the reaction MoOCl4(g) + 3 HCOOH(g) → Mo(s) + 3 CO2(g) + 4 HCl(g) + H2O(g) by optB88-vdW//rev-vdW-DF2 (remark: this method missed its lab check, putting depositions too far uphill) → electronic reaction energy 1.05 eV, reaction free energy with each gas at 1 bar (200 °C) -1.73 eV, reaction free energy with each gas at 1 bar (300 °C) -2.23 eV, reaction free energy with each gas at 1 bar (400 °C) -2.73 eV
reaction 5 Ti(CH3)2Cp2(g) + 3 SiH3CH3(g) → Ti5Si3(s) + 10 CpH(g) + 13/2 C2H4(g) + 6 H2(g) by RPBE//rev-vdW-DF2 (remark: this method missed its lab check, putting depositions too far uphill) → electronic reaction energy 7.13 eV, reaction free energy with each gas at 1 bar (200 °C) -3.64 eV, reaction free energy with each gas at 1 bar (300 °C) -5.67 eV, reaction free energy with each gas at 1 bar (400 °C) -7.66 eV
reaction Ir(acac)3(g) + 3/4 B2H6(g) → Ir(s) + 3/2 BH2OC(CH3)(CHC(CH3)(O))(g) + 3 C2H4(g) + 3/2 CO2(g), acac: acetylacetonate by RPBE//rev-vdW-DF2 (remark: this method missed its lab check, putting depositions too far uphill) → electronic reaction energy -1.49 eV, reaction free energy with each gas at 1 bar (200 °C) -5.00 eV, reaction free energy with each gas at 1 bar (300 °C) -5.68 eV, reaction free energy with each gas at 1 bar (400 °C) -6.35 eV
the reaction Zr(N(CH3)2)3Cp(g) + 2 [AlI3]2(g) + 13/2 H2(g) → ZrAl3(s) + AlHI2(g) + 3 CH3NCH2(g) + 5/2 C2H4(g) + 10 HI(g) by RPBE//rev-vdW-DF2 (remark: this method missed its lab check, putting depositions too far uphill) → electronic reaction energy 13.22 eV, reaction free energy with each gas at 1 bar (200 °C) 7.21 eV, reaction free energy with each gas at 1 bar (300 °C) 6.08 eV, reaction free energy with each gas at 1 bar (400 °C) 4.96 eV
the reaction 5 TaCl5(g) + 7/2 H2(g) + 6 NH3(g) → Ta5N6(s) + 25 HCl(g) by rev-vdW-DF2 (remark: this method missed its lab check, putting depositions too far uphill) → electronic reaction energy 10.84 eV, reaction free energy with each gas at 1 bar (200 °C) 3.06 eV, reaction free energy with each gas at 1 bar (300 °C) 1.82 eV, reaction free energy with each gas at 1 bar (400 °C) 0.55 eV
reaction 1/3 Ru3(CO)12(g) + 3/2 AlH(CH3)2(g) → RuAl(s) + 1/2 Al(CH3)3(g) + 4 CO(g) + 3/2 CH4(g) by rev-vdW-DF2 (remark: this method missed its lab check, putting depositions too far uphill) → electronic reaction energy 0.26 eV, reaction free energy with each gas at 1 bar (200 °C) -2.36 eV, reaction free energy with each gas at 1 bar (300 °C) -2.88 eV, reaction free energy with each gas at 1 bar (400 °C) -3.40 eV
reaction Cu(P(CH3)3)(acac)(g) + 3 Al(C2H5)3(g) → CuAl2(s) + Al(C2H5)2(acac)(g) + P(CH3)3(g) + 7/2 C2H4(g) + 7/2 C2H6(g), acac: acetylacetonate by r²SCAN+rVV10//rev-vdW-DF2 (remark: this method missed its lab check, putting depositions too far uphill) → electronic reaction energy -2.41 eV, reaction free energy with each gas at 1 bar (200 °C) -5.34 eV, reaction free energy with each gas at 1 bar (300 °C) -5.91 eV, reaction free energy with each gas at 1 bar (400 °C) -6.46 eV
overall reaction WCl6(g) + 6 SiH(CH3)3(g) → W(s) + 6 SiCl(CH3)3(g) + 3 H2(g) by r²SCAN+rVV10//rev-vdW-DF2 (remark: this method missed its lab check, putting depositions too far uphill) → electronic reaction energy -5.30 eV, reaction free energy with each gas at 1 bar (200 °C) -6.46 eV, reaction free energy with each gas at 1 bar (300 °C) -6.68 eV, reaction free energy with each gas at 1 bar (400 °C) -6.90 eV
reaction Ni(dmap)2(g) + 5 AlH3(N(CH3)3)(g) → NiAl3(s) + 2 AlH2(dmap)(g) + 5 N(CH3)3(g) + 11/2 H2(g), dmap: 1-dimethylamino-2-propoxide by rev-vdW-DF2 (remark: this method missed its lab check, putting depositions too far uphill) → electronic reaction energy -3.92 eV, reaction free energy with each gas at 1 bar (200 °C) -8.19 eV, reaction free energy with each gas at 1 bar (300 °C) -9.00 eV, reaction free energy with each gas at 1 bar (400 °C) -9.83 eV
net reaction Mo(C6H6)2 (gas) + 2 SiH3CH3 (gas) ⟶ MoSi2 (solid) + 2 C6H6 (gas) + C2H4 (gas) + 4 H2 (gas) by optB88-vdW//rev-vdW-DF2 (remark: this method missed its lab check, putting depositions too far uphill) → electronic reaction energy -1.12 eV, reaction free energy with each gas at 1 bar (200 °C) -3.63 eV, reaction free energy with each gas at 1 bar (300 °C) -4.09 eV, reaction free energy with each gas at 1 bar (400 °C) -4.55 eV
reaction Co(tmeda)Cl2(g) + 3 SiH2I2(g) → CoSi2(s) + tmeda(g) + SiCl2(g) + 3 H2(g) + 3 I2(g), tmeda: tetramethylethylenediamine by r²SCAN+rVV10//rev-vdW-DF2 (remark: this method missed its lab check, putting depositions too far uphill) → electronic reaction energy 4.44 eV, reaction free energy with each gas at 1 bar (200 °C) 2.04 eV, reaction free energy with each gas at 1 bar (300 °C) 1.60 eV, reaction free energy with each gas at 1 bar (400 °C) 1.16 eV
the reaction Rh(C2H4)2Cp(g) + 5 NH3(g) → Rh(s) + 2 C2H4(g) + 5 HCN(g) + 15/2 H2(g) by RPBE//rev-vdW-DF2 (remark: this method missed its lab check, putting depositions too far uphill) → electronic reaction energy 9.50 eV, reaction free energy with each gas at 1 bar (200 °C) 2.06 eV, reaction free energy with each gas at 1 bar (300 °C) 0.89 eV, reaction free energy with each gas at 1 bar (400 °C) -0.29 eV
reaction Ni(Me-amd)2(g) + 3 chd(g) → Ni(s) + 3 C6H6(g) + 2 C2H4(g) + 4 HCN(g) + 6 H2(g), Me-amd: N,N'-dimethylacetamidinate, chd: 1,3-cyclohexadiene by optB88-vdW//rev-vdW-DF2 (remark: this method missed its lab check, putting depositions too far uphill) → electronic reaction energy 6.13 eV, reaction free energy with each gas at 1 bar (200 °C) -2.65 eV, reaction free energy with each gas at 1 bar (300 °C) -4.13 eV, reaction free energy with each gas at 1 bar (400 °C) -5.62 eV
reaction HfCpCl3(g) + 2 SiH3Cl(g) → HfSi(s) + 1/2 CpH(g) + SiCl2(g) + 5/4 C2H4(g) + 3 HCl(g) by optB88-vdW//rev-vdW-DF2 (remark: this method missed its lab check, putting depositions too far uphill) → electronic reaction energy 5.38 eV, reaction free energy with each gas at 1 bar (200 °C) 3.63 eV, reaction free energy with each gas at 1 bar (300 °C) 3.26 eV, reaction free energy with each gas at 1 bar (400 °C) 2.89 eV
reaction Ti(CH3)2Cp2(g) + 6 Al(CH3)2Cl(g) + 13/2 H2(g) → Al3Ti(s) + 3 Al(CH3)Cl2(g) + 2 CpH(g) + 11 CH4(g) by RPBE//rev-vdW-DF2 (remark: this method missed its lab check, putting depositions too far uphill) → electronic reaction energy -7.66 eV, reaction free energy with each gas at 1 bar (200 °C) -7.41 eV, reaction free energy with each gas at 1 bar (300 °C) -7.55 eV, reaction free energy with each gas at 1 bar (400 °C) -7.66 eV
reaction 3 Ni(s) + SiH4(g) → Ni3Si(s) + 2 H2(g) by optB88-vdW//rev-vdW-DF2 (remark: not checked against measurements) → electronic reaction energy -1.74 eV, reaction free energy with each gas at 1 bar (200 °C) -2.27 eV, reaction free energy with each gas at 1 bar (300 °C) -2.37 eV, reaction free energy with each gas at 1 bar (400 °C) -2.48 eV
the reaction ScI3(g) + 5/6 Si3H8(g) → ScSi(s) + 3/2 SiI2(g) + 10/3 H2(g) by optB88-vdW//rev-vdW-DF2 (remark: this method missed its lab check, putting depositions too far uphill) → electronic reaction energy 2.03 eV, reaction free energy with each gas at 1 bar (200 °C) 0.37 eV, reaction free energy with each gas at 1 bar (300 °C) 0.06 eV, reaction free energy with each gas at 1 bar (400 °C) -0.25 eV
reaction 12/5 Ti5Si3(s) + Ti(CH3)Cl3(g) → 9/5 Ti5Si4(s) + 3/2 TiCl2(s) + 3/2 TiH2(s) + TiC(s) by RPBE//rev-vdW-DF2 (remark: this method missed its lab check, putting depositions too far uphill) → electronic reaction energy -0.80 eV, reaction free energy with each gas at 1 bar (200 °C) 0.52 eV, reaction free energy with each gas at 1 bar (300 °C) 0.82 eV, reaction free energy with each gas at 1 bar (400 °C) 1.12 eV
balanced reaction 8 Ti(CH3)Cl3 + 2 SiH4 → TiSi2 + 3 TiCl4 + 4 TiCl3 + 8 CH4 (solid TiSi2, all other species gaseous) by rev-vdW-DF2 (remark: this method missed its lab check, putting depositions too far uphill) → electronic reaction energy -3.72 eV, reaction free energy with each gas at 1 bar (200 °C) -5.57 eV, reaction free energy with each gas at 1 bar (300 °C) -6.07 eV, reaction free energy with each gas at 1 bar (400 °C) -6.54 eV
reaction Ru(C2H5)Cp(CO)2(g) + 71/12 O3(g) → Ru(s) + 9 CO2(g) + 13/4 H2(g) + 7/4 H2O(g) by rev-vdW-DF2 (remark: this method missed its lab check, putting depositions too far uphill) → electronic reaction energy -44.16 eV, reaction free energy with each gas at 1 bar (200 °C) -48.66 eV, reaction free energy with each gas at 1 bar (300 °C) -49.53 eV, reaction free energy with each gas at 1 bar (400 °C) -50.40 eV
reaction Co(acac)2(g) + (CH3)3CNH2(g) → Co(s) + 2 OCHCHCO(g) + CHCNH2(g) + 3 C2H6(g), acac: acetylacetonate by rev-vdW-DF2 (remark: this method missed its lab check, putting depositions too far uphill) → electronic reaction energy 5.23 eV, reaction free energy with each gas at 1 bar (200 °C) 1.53 eV, reaction free energy with each gas at 1 bar (300 °C) 0.84 eV, reaction free energy with each gas at 1 bar (400 °C) 0.16 eV
the reaction Ru(CO)5(g) + 2 Al(C2H5)3(g) → RuAl2(s) + 6 C2H4(g) + 5 CO(g) + 3 H2(g) by RPBE//rev-vdW-DF2 (remark: this method missed its lab check, putting depositions too far uphill) → electronic reaction energy 5.75 eV, reaction free energy with each gas at 1 bar (200 °C) -2.18 eV, reaction free energy with each gas at 1 bar (300 °C) -3.60 eV, reaction free energy with each gas at 1 bar (400 °C) -5.01 eV
the reaction TiCl4(g) + 7/4 N2H4(g) → TiN(s) + 3/4 N2(g) + 4 HCl(g) + NH3(g) by optB88-vdW//rev-vdW-DF2 (remark: this method missed its lab check, putting depositions too far uphill) → electronic reaction energy -0.16 eV, reaction free energy with each gas at 1 bar (200 °C) -2.48 eV, reaction free energy with each gas at 1 bar (300 °C) -2.86 eV, reaction free energy with each gas at 1 bar (400 °C) -3.24 eV
reaction Ni(dmap)2(g) + 4 SiH3Cl(g) → NiSi2(s) + Hdmap(g) + CH3N(CH3)CH2C(CH3)O(g) + 2 SiH2Cl2(g) + 4 H2(g), Hdmap: 1-dimethylamino-2-propanol, dmap: 1-dimethylamino-2-propoxide by rev-vdW-DF2 (remark: this method missed its lab check, putting depositions too far uphill) → electronic reaction energy -1.48 eV, reaction free energy with each gas at 1 bar (200 °C) -3.70 eV, reaction free energy with each gas at 1 bar (300 °C) -4.12 eV, reaction free energy with each gas at 1 bar (400 °C) -4.54 eV
reaction 9 Cu(P(CH3)3)(acac)(g) + 13 Al(C2H5)3(g) → Cu9Al4(s) + 9 Al(C2H5)2(acac)(g) + 9 P(CH3)3(g) + 21 C2H4(g) + 21/2 H2(g), acac: acetylacetonate by RPBE//rev-vdW-DF2 (remark: this method missed its lab check, putting depositions too far uphill) → electronic reaction energy -4.29 eV, reaction free energy with each gas at 1 bar (200 °C) -22.83 eV, reaction free energy with each gas at 1 bar (300 °C) -26.04 eV, reaction free energy with each gas at 1 bar (400 °C) -29.21 eV
the reaction Nb(CH3)3Cl2(g) + 9/4 SiH3CH3(g) → NbSi2(s) + 1/4 SiCl2(g) + 21/4 CH4(g) + 3/2 HCl(g) by rev-vdW-DF2 (remark: this method missed its lab check, putting depositions too far uphill) → electronic reaction energy -3.90 eV, reaction free energy with each gas at 1 bar (200 °C) -5.37 eV, reaction free energy with each gas at 1 bar (300 °C) -5.73 eV, reaction free energy with each gas at 1 bar (400 °C) -6.07 eV
reaction 4 Pt(s) + B2H6(g) → 2 Pt2B(s) + 3 H2(g) by optB88-vdW//rev-vdW-DF2 (remark: not checked against measurements) → electronic reaction energy -0.87 eV, reaction free energy with each gas at 1 bar (200 °C) -2.36 eV, reaction free energy with each gas at 1 bar (300 °C) -2.59 eV, reaction free energy with each gas at 1 bar (400 °C) -2.84 eV
reaction Cu(s) + HI(g) → CuI(s) + 1/2 H2(g) by r²SCAN+rVV10//rev-vdW-DF2 (remark: not checked against measurements) → electronic reaction energy -0.72 eV, reaction free energy with each gas at 1 bar (200 °C) -0.34 eV, reaction free energy with each gas at 1 bar (300 °C) -0.27 eV, reaction free energy with each gas at 1 bar (400 °C) -0.20 eV
reaction PtF6(g) + 3/2 (CH3)2NNH2(g) → Pt(s) + CH3NCH2(g) + HCN(g) + 1/2 N2(g) + 6 HF(g) by rev-vdW-DF2 (remark: this method missed its lab check, putting depositions too far uphill) → electronic reaction energy -6.51 eV, reaction free energy with each gas at 1 bar (200 °C) -11.07 eV, reaction free energy with each gas at 1 bar (300 °C) -11.93 eV, reaction free energy with each gas at 1 bar (400 °C) -12.80 eV
the reaction 5 MoOCl4(g) + 3 SiCl4(g) + 21 H2(g) → Mo5Si3(s) + 32 HCl(g) + 5 H2O(g) by rev-vdW-DF2 (remark: this method missed its lab check, putting depositions too far uphill) → electronic reaction energy 9.80 eV, reaction free energy with each gas at 1 bar (200 °C) 4.21 eV, reaction free energy with each gas at 1 bar (300 °C) 2.85 eV, reaction free energy with each gas at 1 bar (400 °C) 1.53 eV
the reaction Ti(CH3)2Cp2(g) + 1/3 Si3H8(g) → TiSi(s) + 16/7 CpH(g) + 4/3 H2(g) + 4/7 CH4(g) by optB88-vdW//rev-vdW-DF2 (remark: this method missed its lab check, putting depositions too far uphill) → electronic reaction energy 0.72 eV, reaction free energy with each gas at 1 bar (200 °C) -1.17 eV, reaction free energy with each gas at 1 bar (300 °C) -1.53 eV, reaction free energy with each gas at 1 bar (400 °C) -1.89 eV
reaction 3 Al(C2H5)3(g) + 2 NiCp(NO)(g) → Ni2Al3(s) + 2 CH2CHCHCH2(g) + 6 C2H4(g) + 3 C2H6(g) + 2 CO(g) + 1/2 H2(g) + N2(g) by RPBE//rev-vdW-DF2 (remark: this method missed its lab check, putting depositions too far uphill) → electronic reaction energy -2.84 eV, reaction free energy with each gas at 1 bar (200 °C) -9.62 eV, reaction free energy with each gas at 1 bar (300 °C) -10.91 eV, reaction free energy with each gas at 1 bar (400 °C) -12.18 eV